## CdOH [C2/m, no. 12]
r2SCAN + SOC results
spin-orbit-induced spin splitting in the valence band: 0.00 meV
spin-splitting parameter α of the valence band: 0.00 eV Å
spin-splitting energy ΔE (CB): 0.00 meV
conduction-band spin-splitting coefficient α: 0.00 eV Å

## Zn6MnZr2 [P-3m1, no. 164]
r2SCAN meta-GGA results
electron occupation of the 4d subshell per zirconium atom: 3.6
centre of gravity of the occupied Zr 4d states with respect to the Fermi energy: -1.59 eV
electron occupation of the 3d subshell per manganese atom: 5.7
centre of gravity of the occupied Mn 3d states with respect to the Fermi energy: -2.80 eV
electron occupation of the 3d subshell per zinc atom: 9.9
centre of gravity of the occupied Zn 3d states with respect to the Fermi energy: -7.40 eV